Computed values

Ru6PtNiSi4 (space group Pm) by DFT-r2SCAN => calculated band gap 0.0 eV